DFT results

According to r2SCAN+U, Mg₉Fe₃Al₈Si₁₂O₄₈ (space group No. 1) has a density of states effective mass for electrons of 20 m_0, an effective density of states for electrons at room temperature of 2.3e+21 cm⁻³, an energy separation to the next conduction band of the same spin of 0.01 eV, an exchange splitting between the conduction band minima of the two spin channels of 0.04 eV, a valence band DOS mass of 18 m_0 and a valence-band effective DOS at room temperature of 1.9e+21 cm⁻³.